According to HSE12s, the (10-10) surface of Ba5Ca (P-62m) (6.4 Å film) (remark: doubtful: the cells may differ in a second way, such as a distortion that only some of them made, so their differences needn't come from the stated change) has a density of states within about 0.2 eV of the Fermi energy of 1.626 states/eV per atom.
At the DFT (r2SCAN) level, the (100) surface of MnFe₂Pt₈ intermetallic (C2/m) (13.3 Å film) shows a density of states within about 0.2 eV of the Fermi energy of 0.717 states/eV per atom, a spin polarization near EF of -27.44 % and a maximum spin magnetic moment on a single atom of 4.138 μ_B.
According to optPBE-vdW, orthorhombic TiLaO₃(100) (Pnma) (11.2 Å film) has a density of states within about 0.2 eV of the Fermi energy of 0.461 states/eV per atom.
At the DFT (r2SCAN) level, alpha-UB₂C(001) (4.1 Å film) shows a density of states within about 0.2 eV of the Fermi energy of 1.083 states/eV per atom.
At the DFT (r2SCAN) level, the (100) surface of La₃Cu intermetallic (Imm2) (5.4 Å film) (remark: doubtful) shows a density of states within about 0.2 eV of the Fermi energy of 1.462 states/eV per atom.
At the GAM level, ZnTi₂N MAX phase shows a density of states within about 0.2 eV of the Fermi energy of 0.520 states/eV per atom.
According to MS1, Pd3Se2 (R32) has a density of states within about 0.2 eV of the Fermi energy of 0.348 states/eV per atom.
According to vdW-DF-C09, the (10-10) surface of Y2RhGa3 (P63/mmc) (4.7 Å film) has a density of states within about 0.2 eV of the Fermi energy of 0.936 states/eV per atom.
According to HSE12s, the (110) surface of iron germanide (Fe₄Ge) (I4/m) (13.1 Å film) has a density of states within about 0.2 eV of the Fermi energy of 0.196 states/eV per atom, a spin polarization near EF of -1.22 % and a maximum spin magnetic moment on a single atom of 3.329 μ_B.
According to DFT (r2SCAN), barium lanthanum oxide (Ba₂LaO₃) (Immm) has a density of states within about 0.2 eV of the Fermi energy of 0.265 states/eV per atom.
According to DFT (r2SCAN), a thin (001)-oriented layer of ZrIn₂ intermetallic (about 14 Å thick, with Zn for the outermost In) has a density of states within about 0.2 eV of the Fermi energy of 0.504 states/eV per atom.
According to DFT (PBEsol), the (110) surface of RuPt intermetallic (P4/mmm) (9.5 Å film) has a density of states within about 0.2 eV of the Fermi energy of 1.399 states/eV per atom.
At the DFT (r2SCAN) level, the (110) surface of MgRh₅Zn₄ intermetallic (P4/mmm) (6.4 Å film) shows a density of states within about 0.2 eV of the Fermi energy of 0.824 states/eV per atom.
According to r2SCAN+SOC, the (001) surface of niobium molybdenum germanide (Nb₆Mo₅Ge) (Immm) (6.8 Å film) has a density of states within about 0.2 eV of the Fermi energy of 1.099 states/eV per atom.
According to vdW-DF3-opt2, the (001) surface of RhSn4 (I41/acd) (5.8 Å film) has a density of states within about 0.2 eV of the Fermi energy of 0.548 states/eV per atom.
According to mBEEF, the (11-20) surface of vanadium molybdenum chromium nitride (VMo₂CrN₄) (P-6m2) (6.9 Å film) has a density of states within about 0.2 eV of the Fermi energy of 0.636 states/eV per atom.
At the DFT (r2SCAN) level, the (100) surface of HfNbSn intermetallic (I4/mmm) (8.0 Å film) shows a density of states within about 0.2 eV of the Fermi energy of 1.121 states/eV per atom.
At the HSE12s level, the (010) surface of iron gallium germanide (FeGaGe) (Fddd) (6.4 Å film) shows a density of states within about 0.2 eV of the Fermi energy of 0.257 states/eV per atom, a spin polarization near EF of -9.29 % and a maximum spin magnetic moment on a single atom of 3.044 μ_B.
According to DFT (r2SCAN), the (001) surface of V2Pd3 (Cmcm) (4.3 Å film) has a density of states within about 0.2 eV of the Fermi energy of 1.110 states/eV per atom.
At the HSEsol level, the (001) surface of MgRhIn₂ intermetallic (Cmcm) (4.2 Å film) (remark: doubtful) shows a density of states within about 0.2 eV of the Fermi energy of 0.785 states/eV per atom.
According to DFT (r2SCAN), the (11-20) surface of CoPdNi5 (R3m) (3.8 Å film) has a density of states within about 0.2 eV of the Fermi energy of 0.950 states/eV per atom, a spin polarization near EF of -67.69 % and a maximum spin magnetic moment on a single atom of 2.155 μ_B.
According to DFT (r2SCAN), the (11-20) surface of barium arsenide (Ba₃As) (R-3m) (4.6 Å film) has a density of states within about 0.2 eV of the Fermi energy of 1.429 states/eV per atom.
According to hybrid DFT (HSE06), the (100) surface of La₂AgCu intermetallic (Pmn2₁) (9.4 Å film) has a density of states within about 0.2 eV of the Fermi energy of 0.860 states/eV per atom.
At the DFT (PBEsol) level, Pt₂Ag₃ intermetallic (I4/mmm) shows a density of states within about 0.2 eV of the Fermi energy of 0.497 states/eV per atom.